First-principles data

With hybrid DFT (HSE06), we obtain for Ag incorporated on the Al sublattice (Ag_Al) in ordered In0.5Al0.5P [No. 115] a highest thermodynamically stable charge state of 0.00 e and a lowest stable net charge of -2 e.

With PBEsol on HSE06 geometries, we obtain for a Fe–Mg defect pair (Fe_Ga–Mg_Ga) in monoclinic Ga2O3 (charge 0, spin 2, on the Ga site with 6 O at a mean 2.00 Å and the Ga site with 6 O at a mean 2.00 Å, about C1 symmetry) a net unpaired spin on all iron atoms combined of 3.19 electrons, a net unpaired spin on all gallium atoms combined of 0.06 electrons, a net unpaired spin on all magnesium atoms combined of 0.01 electrons and a net unpaired spin on all oxygen atoms combined of 0.74 electrons.

With DFT (r2SCAN), we obtain for Cr incorporated on the Ti sublattice (Cr_Ti) in anatase TiO2 (spin magnetic moments of 2 and 3 μB in charge states 0 and -1, respectively) (remark: the carrier changes its orbital on the way; such barriers missed their lab check, and real ones can be far lower) an Eb (Marcus), electron capture, q = 0 of 0.01 eV.

Calculations on the reaction H2O* → OH* + H* on Ru(10-15) precovered with 1.8 (Cp) per nm² (1.69 nm² cell) with rev-vdW-DF2 (remark: this method missed its lab check on clean surfaces' barriers) yield an Ea from the adsorbed reactant of 0.62 eV and an Ea,rev (from separately adsorbed products) of 1.68 eV.

With hybrid DFT (HSE06), we obtain for vanadium incorporated on the Zn sublattice in ZnO (charge +1, spin 1, about C3v symmetry, nucleus: O with 1 V at 1.92 Å and 3 Zn at 2.02 Å, 1.92 Å from the atom with the most spin) an isotropic ¹⁷O HFCC of 2.61 MHz, a ¹⁷O anisotropic HFCC A_aniso (A∥ = A_iso + 2A_aniso) of 2.11 MHz, a ¹⁷O quadrupolar coupling constant CQ of 0.06 MHz, a spin-up minus spin-down electron count in the atom's Voronoi cell of 0.034 electrons, a s contribution to the site's PAW-sphere spin magnetisation of -0.001 electrons and a local p-channel spin population (PAW-sphere projection) of 0.009 electrons.

Calculations on In2O3 (cubic, Ia-3) with a substitutional Nb content of 4.8×10²⁰/cm³ (1.56% of In lattice sites) (dopants: neutral and periodic, site neighbors: 6 O, lattice: undoped r2SCAN, site symmetry: 2, SOC: off) with TASK on r2SCAN geometries (remark: not checked against measurements; the Fermi level is uncertain) yield an εF − εc of 1.087 eV.

Calculations on a Ca–Mn defect pair (Ca_Ga–Mn_Ga) in GaN (charge -1, spin 2, about Cs symmetry, nucleus: Ga with 4 N at 1.91 to 1.97 Å, 3.22 Å from the atom with the most spin, mean of 2 alike) with DD-PBE0 on HSE06 geometries (remark: the isotropic part lacks core polarization) yield a ⁶⁹Ga isotropic hyperfine coupling of 25.8 MHz and a ⁶⁹Ga anisotropic hyperfine parameter b (A∥ = a + 2b) of 1.67 MHz.

Calculations on one impact of a neutral 5 eV F atom on clean (110)-oriented molybdenum surface (target at 0 K, bombarded at normal incidence, line of incidence 0.87 Å from Mo in the surface plane and 0.84 Å from Mo 2.1 Å beneath it, depth zero at the highest host atom, negative on the vacuum side) with r2SCAN molecular dynamics (remark: one trajectory, not a mean) yield an instantaneous projectile kinetic energy (t = 1 fs) of 7.46 eV, an instantaneous projectile kinetic energy (t = 8 fs) of 8.85 eV, an instantaneous projectile kinetic energy (t = 14.5 fs) of 9.25 eV, an instantaneous projectile kinetic energy (t = 21 fs) of 2.86 eV, an instantaneous projectile kinetic energy (t = 23.7 fs) of 3.48 eV and an instantaneous projectile kinetic energy (t = 32.1 fs) of 6.69 eV.

Calculations on a Zn atom (bonded to 4 O; 3.09 Å from the defect) at interstitial H (charge -1; as H on metal; nearest metals Zn at 1.6 Å, Zn at 1.7 Å, Zn at 3.1 Å, Zn at 3.5 Å and Ga at 3.5 Å) in non-crystalline Ga-Zn oxide of metal composition Ga:Zn = 1:5 with DFT (r2SCAN) (remark: not checked against measurements; a learned potential made the glass; usually not the lowest form at this charge; includes a lasting rearrangement of the glass; without the cell's charged background, about 0.2 eV higher per unit of positive charge; with the core hole its sign may differ) yield a Zn 1s XPS binding energy shift (initial-state approximation) referenced to the mean of all Zn sites in the defect-free film of -0.30 eV and an initial-state Zn 1s core-level binding energy shift relative to the same atom in the defect-free structure of -0.20 eV.

Calculations on vanadium diffusion via vacancies in WC [No. 187] (W-site substitutional–vacancy pair, vacancy also on the W site) with PBEsol on r2SCAN geometries (remark: not checked against measurements) yield an impurity–vacancy binding energy (positive if attractive) of 0.13 eV.

With HSE06//r2SCAN+rVV10, we obtain for the reaction Cl(g) → Cl(surface) on Cl-adsorbed Si(111) (θ = 7.8 Cl/nm², clean starting surface: 2×2 with adatoms and rest atoms) (1.53 nm² surface cell) (remark: r2SCAN+rVV10 missed its lab check on metals; a rebuilt layer, which a real surface needn't reach) a ΔEr averaged over coverage from 0 to this value of -3.84 eV.

Calculations on the ligand transfer F* + GeCl4 → Cl* + GeFCl3, which hands Cl to a top Al atom (originally bonded to 5 F) on fivefold-coordinated site on the α-AlF3 (01-12) surface (1.92 nm² surface cell) with r2SCAN+rVV10 (remark: not checked against measurements; the ligand ends on another atom) yield a reaction energy from the most stable bound state found to the separated products of 1.48 eV.

Calculations on initially pristine α-Al2O3(1-102) with HF adsorbed at 12.3 nm⁻² (1.22 nm² surface cell) with r2SCAN+rVV10 (remark: a rebuilt layer, which a real surface needn't reach) yield a mean Bader charge of added F bonded to 1 Al of -0.87 e and a mean F-Al bond distance for added F coordinated to 1 Al of 1.714 Å.

Calculations on an unsupported 8-cation-layer Hf0.5Zr0.5O2 (011) slab cleaved from the monoclinic P21/c phase (hafnium and zirconium occupying alternate planes, 1 NH3 added to each face of the 38 Å² cell) with r2SCAN+rVV10 (remark: not checked against measurements; sensitive to the arrangement of H) yield a bond length averaged over cation layer 7 counting inward from the surface with the higher vacuum level E_vac of 2.133 Å and a bond length averaged over cation layer 8 counting inward from the surface with the higher vacuum level E_vac of 2.095 Å.

Calculations on the gas-phase dissociative electron attachment e⁻ + Hf(OMe)4(py) → Hf(OMe)3(py) + OCH3⁻ (py: pyridine) with r2SCAN-D4//ωB97X-D3(BJ) (remark: not checked against measurements) yield a thermochemical threshold at 0 K of 2.64 eV.

Calculations on an In atom (bonded to 5 O; 3.38 Å from the defect) at an O vacancy holding one H (charge -1; as H on metal; the missing O was bonded to 2 In and 2 Ga; nearest metals Ga at 2.3 Å, In at 2.3 Å, Ga at 2.5 Å, In at 2.7 Å and Ga at 2.8 Å) in non-crystalline In-Ga oxide of metal composition In:Ga = 1:1 with DFT (r2SCAN) (remark: such values missed their lab check, which had only other elements; a learned potential made the glass; it may ionize in a larger cell; metals trap two of the electrons, and in HSE06 such forms are almost never as stable as charge +1) yield a ¹¹⁵In C_Q of 117 MHz and a quadrupolar asymmetry of 0.60.